DFT results

## OH-terminated amorphous HfO₂ (6.7 OH nm⁻²), band of the O-H stretch of hydrogen-bonded OH bonded to two Hf (the lower in wavenumber of 2 such; one mode per cell) at the reacting site after the step O-HfCl3* + H2O → O-HfCl2(OH)* + HCl (earlier: HfCl4 binds at O-H and loses Cl as HCl), simulation cell of 1.2 nm²
DFT (PBEsol) results
remark: not checked against measurements; one small patch, and a learned potential made the glass; the product may have lower forms
infrared intensity per cell for polarization perpendicular to the surface: 290 km/mol

## α-cristobalite SiO₂(101) surface with 4.9 single silanol groups per nm², band of the O-H stretch of hydrogen-bonded OH bonded to Si (one mode per cell) at the reacting site after the step Zn-O-H* + Hf(NMe2)4 → Zn-O-Hf(NMe2)3* + HNMe2 (earlier: ZnMe2 binds at O-H and loses Me as CH4, then H2O replaces the grafted group's Me with OH, releasing CH4), simulation cell of 1.6 nm²
DFT (PBEsol) results
remark: not checked against measurements; the product may have lower forms
infrared intensity per cell for polarization perpendicular to the surface: 1100 km/mol

## otherwise H-covered Si(111), band of the symmetric Si-H stretch of SiH2 bonded to two Si (one mode per cell) at the reacting site after the step Si2H6(g) → Si2H5* + H* (at two neighbouring top atoms (bare Si and bare Si)), 1.2 nm² cell
rev-vdW-DF2 results
remark: not checked against measurements; the product may have lower forms
infrared intensity per cell for polarization perpendicular to the surface: 2.3 km/mol

## β-Si₃N₄(101̄0) with surface densities of 4.5 nm⁻² for NH₂ and 4.5 nm⁻² for NH, band of the Si-N stretch of NH2 bonded to Si (3 modes per cell), simulation cell of 1.3 nm²
DFT (PBEsol) results
remark: not checked against measurements
infrared intensity per cell for polarization perpendicular to the surface: 200 km/mol

## OH-terminated amorphous InGaZnO₄ (6.9 OH nm⁻²), band of the bend of OH bonded to In and Zn (the lower in wavenumber of 2 such; one mode per cell) at the reacting site before the step O-H* + AlMe3 → O-AlMe2* + CH4, simulation cell of 1.2 nm²
rev-vdW-DF2 results
remark: not checked against measurements; one small patch, and a learned potential made the glass; less sure, as it couples to atoms that were held
infrared intensity per cell for polarization perpendicular to the surface: 29 km/mol

## hydroxylated (0001) surface of α-Al₂O₃ at a bridging OH coverage of 15.3 nm⁻², band of the Al-O stretch of OH bonded to two Al (the higher in wavenumber of 2 such; 3 modes per cell) at the reacting site after the step O-H* + Hf(MeCp)2Me(OMe) → O-Hf(MeCp)2(OMe)* + CH4, simulation cell of 1.4 nm²
DFT (PBEsol) results
remark: not checked against measurements; the product may have lower forms
infrared intensity per cell for polarization perpendicular to the surface: 87 km/mol

## Ru(0001) surface with a (2×2) overlayer of O in hcp hollows at 0.25 ML coverage, band of the symmetric Ru-C stretch of CH bonded to two C and Ru (one mode per cell) at the reacting site after the step RuCp2 → C10H9Ru* + H* (RuCp2 dissociates at a C-H bond of a ring), simulation cell of 1.0 nm²
rev-vdW-DF2 results
remark: not checked against measurements; the product may have lower forms
infrared intensity per cell for polarization perpendicular to the surface: 1.9 km/mol